Task: estimate the PBE+D3(BJ) result for a two-dimensional (2D) nanosheet of In4 S1 Se1 Te2 in Pm, monoclinic (2 ML).
Answer: electron affinity 4.38 eV

Task: estimate the PET-OMat-S (machine-learned potential) result for VCoNiSi6 in I4mm.
Answer: volume 13.7 Å³/atom

Q: What does HSE03 give for the (11-20) face of As2 In3 Sb1 in P3m1, trigonal (8.8 Å slab)?
A: The calculated band gap is 1.23 eV.

Q: What does PBEsol give for Ge2 Sb1 in P2, monoclinic?
A: The formation energy is 0.18 eV/atom.

Q: What does PBE give for a two-dimensional (2D) nanosheet of Hf1 S3 Se1 Zr1?
A: The electron affinity is 5.14 eV.

Task: estimate the revPBE result for a neutral arsenic vacancy (site 1 of 5) in ordered In0.4Al0.6As in Cm, monoclinic (supercell size: 30 atoms, reference: pure elements) (remark: doubtful: it includes the strain energy of another functional's geometry).
Answer: formation energy 3.59 eV

Task: estimate the optB88-vdW result for Hf1 O8 Sn3 in C2/m, monoclinic.
Answer: calculated band gap 2.04 eV

Q: What does PBE give for Cs1 Cu2 Hf2 N4 Rb1 in I-42m, tetragonal?
A: The energy of mixing from RbCuHfN2 and CsCuHfN2 in the P-4m2 structure is 1.344 meV/atom.

Q: What does PBE give for the (11-20) face of As2 Ge1 Zn1 in R3m, rhombohedral (8.0 Å slab) (remark: doubtful: it includes the strain energy of another functional's geometry)?
A: The surface energy is 0.45 J/m2.

Task: estimate the PBEsol result for a copper dopant on a magnesium site in Al1 Mg2 Mn3 Se8 in R-3m, rhombohedral (1 out of 4).
Answer: density of states within about 0.4 eV of the Fermi level 0.403 states/eV per atom, spin polarisation near the Fermi level 34.18 %, net spin moment of the cell 22.51 μB and largest spin moment on one atom 3.590 μB

Task: estimate the PBE+D3(BJ) result for Se10 Sn3 Zr2 in C2/m, monoclinic.
Answer: formation energy -0.70 eV/atom

Task: estimate the PET-OMAD-S (machine-learned potential) result for Bi substituting for Sn (site 2 of 2) in Pb2Sn4Se3Te3 in P2/m (1 in 8).
Answer: substitution energy 0.38 eV

Task: estimate the r2SCAN result for a sheet of LiC12 in P6/mmm (2 layers).
Answer: density of states at the Fermi level 0.127 states/eV per atom

Task: estimate the PBE result for the (11-20) face of ordered Ga0.5Al0.5N in P3m1, trigonal (7.9 Å slab).
Answer: mean distance to the nearest neighbour 1.872 Å, distance between the film's outermost nuclei 6.460 Å and shortest distance between two atoms 1.803 Å

Q: What does PBE give for an aluminum dopant on a mercury site in ordered Cd0.5Hg0.5Te in P3m1, trigonal (doped with 11.1% aluminum)?
A: The lattice constant a is 4.696 Å, the lattice constant c is 7.600 Å, the mean distance from the doped site to its 4 nearest neighbours is 2.689 Å and the change in volume per atom is -0.192 %.

Task: estimate the MACE-MPA-0 (machine-learned potential) result for the (001) face of α-PbF2 (11.5 Å slab).
Answer: surface energy 0.19 J/m2